Calculated properties

| crystal | space group | case | method | volume per atom [Å^3/atom] |
|---|---|---|---|---|
| FeIr4 | C2/m | - | PET-OMat-S (machine-learned potential) | 14 |
| MgAgAlSe3 | No. 8 | -2% strain applied along the [010] axis | DFT (PBEsol) | 25 |